Computed values

The etch step (*Ge)(*GeH)(*Si)SiH + H(g) → (*Ge)(*GeH)SiH2 + *Si• (H• breaking the Si-Si back bond) on (2×1) Si₀.₅Ge₀.₅(100) with one hydrogen atom chemisorbed on each atom of the surface dimers (at a site with one Si that starts bonded to H at 1.49, Si at 2.36, Ge at 2.40 and Ge at 2.45 Å, whose 2.36 Å bond breaks, 1.22 nm² cell) was studied in HSE06-D3(BJ)//r2SCAN+rVV10 (remark: not checked against measurements; one random arrangement of the alloy), where its product energy relative to the separated reactants equals -0.97 eV.
Within DFT-PBEsol, Si (space group Fd-3m) (in tension along [111], other stresses relaxed) (remark: not checked against measurements) is found to have an engineering tensile strain at peak stress of 20 %.
Within r2SCAN+rVV10//rev-vdW-DF2, the reaction Si(CH3)2(OCH(CH2N(CH3)2)(CH3))* → Si(CH3)(OCH(CH2N(CH3)2)(CH3))* + CH3* on Cu(111) (remark: not checked against measurements) is found to have a reaction energy at infinite separation of the adsorbed species of 0.67 eV.
Within LAK on r2SCAN geometries, a Zn atom (bonded to 4 O; 3.15 Å from the defect) at interstitial H (charge +1; as a hydroxyl; nearest metals Zn at 2.4 Å, In at 2.5 Å, Ga at 2.5 Å, Ga at 2.5 Å and Zn at 2.6 Å) in a-InGaZnO (In:Ga:Zn = 2:1:2) (remark: such values missed their lab check; a learned potential made the glass) is found to have a ⁶⁷Zn NQCC (C_Q) of 33.6 MHz.
Within r2SCAN+rVV10, one Ar atom in hydrogenated amorphous silicon carbon nitride (SiCN:H) with 21 at.% H (model composition Si₄₆N₃₂C₂₆H₂₈) (site of lowest insertion energy in one supercell, nearest atom of the unperturbed glass 2.22 Å from its center, tightest contact Ar–H 2.26 Å, thermal motion neglected) (remark: the glass is a bond-switching model) is found to have an argon partial charge from Bader analysis of -0.02 e, a Δr_max of the host atoms of 0.23 Å and a strain energy of the glass network of 0.05 eV.
Within DFT (r2SCAN), polar orthorhombic (Pca21) ZrO2 with Sc on 6.25% of the cation sites and compensating vacancies on 1.56% of the O sites ((111) film at 0% biaxial strain, one quasi-random Zr30Sc2O63 cell, single domain, axis 1 the long one and 3 along the polarization as counted from fluorite) (remark: not checked against measurements) is found to have an e33 of -1.18 C m⁻², an e31 of -1.60 C m⁻², an e32 of -1.71 C m⁻², an e15 of -0.25 C m⁻² and an e24 of 0.72 C m⁻².
Within LAK with a full core hole on r2SCAN geometries, an O atom (neighbours Ga at 1.91 Å (which has 5 O), Zn at 1.94 Å (4 O), In at 2.02 Å (5 O)) in a-InGaZnO (In:Ga:Zn = 1:3:2) (pristine, quenched model 1, 1 eV broadening, energies calibrated against the measured ZnO peak) (remark: not checked against measurements; a learned potential made the glass) is found to have an O K-edge XANES peak height (absolute cross section, peak 1 of 2) of 0.79 Mb and an O K-edge absorption cross section at the 2nd of 2 peaks of 0.80 Mb.
the gas-phase dissociation AlMe2(OiPr) → AlMe(OiPr) + CH3 was studied in PBE0-D3(BJ)//ωB97X-D3(BJ) (remark: not checked against measurements), where its bond dissociation energy D_0 equals 3.38 eV.